First-principles data

- amorphous InGaZnO₄ with a low mass density of 4.75 g cm⁻³, In atom (bonded to 5 O; to 4 O without the defect; 2.79 Å from the defect) at interstitial H (charge -1; as a hydroxyl; nearest metals Ga at 2.4 Å, Zn at 2.6 Å, In at 2.8 Å, Zn at 3.3 Å and Zn at 3.4 Å): r²SCAN (remark: not checked against measurements; a learned potential made the glass; metals trap two of the electrons, and in HSE06 such forms are almost never as stable as charge +1; includes a lasting rearrangement of the glass; without the cell's charged background, about 0.2 eV higher per unit of positive charge; with the core hole its sign may differ) initial-state chemical shift of the In 1s binding energy from its mean in the defect-free film 0.34 eV, initial-state ΔBE(In 1s) vs. the same atom without the defect -0.10 eV